First-principles data

| crystal | symmetry | system | method | remark | conduction band minimum below the vacuum level [eV] | measured |
|---|---|---|---|---|---|---|
| MgCu<sub>2</sub>SiSe<sub>3</sub>Te | Cm, #8 | (010) face, 12.2 Å thick film | r2SCAN+SOC | - | 3.7 | - |
| Rb<sub>2</sub>NaNiF<sub>6</sub> | Fm-3m, #225 | (110) face, 11.8 Å thick film | DFT-HSE06 | doubtful: the result may owe much to the strain of another method's geometry | 6.9 | - |
| CsAc<sub>2</sub>F<sub>7</sub> | Cmmm, #65 | (100) face, 15.5 Å thick film | DFT-r2SCAN | - | 1.5 | - |
| MgPb<sub>4</sub>S<sub>2</sub>Se<sub>3</sub> | R3m, #160 | (11-20) face, 6.2 Å thick film | vdW-DF2 | doubtful: the cells may differ in a second way, such as a distortion that only some of them made, so their differences needn't come from the stated change | 4.2 | - |
| AsO2 | - | Se substituting for O (site 1 of 3) in a sheet, 1 in 16 | DFT-PBEsol | doubtful | 4.4 | - |
| Ga<sub>2</sub>PBi | I-42d, #122 | (110) face, 4.2 Å thick film | MGGAC | - | 3.5 | - |
| Rb5Au3O2 | Pbam | (100) surface, 7.3 Å film | HISS | - | 1.6 | - |
| Ag<sub>2</sub>TlAsS<sub>4</sub> | I222, #23 | (010) face, 16.9 Å thick film | DFT-PBEsol | doubtful: the cells may differ in a second way, such as a distortion that only some of them made, so their differences needn't come from the stated change | 4.5 | - |
| orthorhombic TlO<sub>4</sub>Cl | Pnma, #62 | (100) face, 9.3 Å thick film | mTASK | - | 0.5 | - |
| FrLuSe<sub>2</sub> | R-3m, #166 | (11-20) face, 10.3 Å thick film | DFT-r2SCAN | - | 2.0 | - |
| TaO2 | P21/c | (010) surface, 7.2 Å film | DFT-r2SCAN | - | 3.8 | - |
| Rb<sub>3</sub>AuSn<sub>4</sub> | Pmmn, #59 | (100) face, 17.7 Å thick film | HISS | - | 2.8 | - |
| RhAlCl<sub>6</sub> | - | Ni replacing Rh (Ni<sub>Rh</sub>) in a sheet, 1 out of 4 | DFT-HSE06 | - | 7.7 | - |
| LiPoO<sub>2</sub>Br | P2<sub>1</sub>/m, #11 | (001) face, 14.3 Å thick film | r2SCAN+D3(BJ)-ATM | - | 3.9 | - |
| Be2ZnSe3 | Cc | (010) surface, 16.9 Å film | DFT-HSE06 | - | 3.0 | - |
| MgAg<sub>2</sub>GeTe<sub>4</sub> | I-42m, #121 | (100) face, 9.5 Å thick film | DFT-PBEsol | - | 4.8 | - |
| ScBi<sub>2</sub>SbSe<sub>6</sub> | Cm, #8 | nanosheet, 1-layer | HSE06+D3 | doubtful | 4.7 | - |
| In2Te3 | R-3c | (10-11) surface, 9.2 Å film | DFT-PBEsol | - | 4.8 | - |
| BSe | - | neutral Se monovacancy (V<sub>Se</sub>) in a sheet, 36-atom simulation cell | DFT-HSE06 | - | 3.7 | - |
| GaAlNAs | Pmn2<sub>1</sub>, #31 | (100) face, 13.9 Å thick film | DFT (LDA) | - | 4.3 | - |
| Ca<sub>2</sub>PbBr<sub>6</sub> | - | neutral Ca monovacancy (V<sub>Ca</sub>) in a sheet, 27-atom simulation cell | r2SCAN+rVV10 | - | 6.6 | - |
| CaMg<sub>2</sub>P<sub>2</sub>O<sub>8</sub> | P-3, #147 | (10-11) face, 7.7 Å thick film | DFT-PBEsol | - | 2.2 | - |
| Ba<sub>4</sub>As<sub>2</sub>O | I4mm, #107 | (100) face, 10.1 Å thick film | DFT-HSE06 | - | 1.3 | - |
| AuAsO4 | I-4 | (100) surface, 15.1 Å film | PBEsol+D3(BJ) | - | 6.2 | - |
| CsErS<sub>2</sub> | R-3m, #166 | (11-20) face, 4.0 Å thick film | DFT-r2SCAN | - | 3.4 | - |
| Ca<sub>4</sub>N<sub>2</sub>ClI | R-3m, #166 | (11-20) face, 5.5 Å thick film | DFT (LDA) | - | 2.1 | - |
| AlSb | P42/mnm | (100) surface, 11.2 Å film | DFT-HSE06 | - | 4.6 | AlSb (cubic, F-43m): electron affinity = 3.6 eV |
| Tl<sub>5</sub>BiTe<sub>4</sub> | C2/m, #12 | (100) face, 9.6 Å thick film | DFT-r2SCAN | - | 3.1 | - |
| SrZrPI | R3m, #160 | (11-20) face, 8.1 Å thick film | DFT-PBEsol | - | 2.3 | - |
| Cs<sub>2</sub>YbCl<sub>4</sub> | I4/mmm, #139 | (100) face, 5.3 Å thick film | DFT-HSE06 | - | 1.1 | - |
| Ag2HgBr4 | I-42m | (101) surface, 10.7 Å film | DFT-r2SCAN | - | 4.9 | - |
| BaAs2P | C2/m | (001) surface, 13.5 Å film | DFT-PBEsol | - | 3.4 | - |